AlRb₂F₅ (space group P4/mmm) was studied in r2SCAN+rVV10, where its density equals 3.46 g/cm³, its energy above competing phases equals 3 meV/atom and its cohesive energy equals 4.78 eV/atom.
In experiments on Sr2SiS4 (monoclinic, P21/m), the density is 3.18 g/cm³ (direct density measurement). Within r2SCAN+rVV10, Sr₂SiS₄ (space group Fd3̄m) is found to have a density of 3.15 g/cm³, an energy above competing phases of 273 meV/atom and a cohesive energy of 4.57 eV/atom.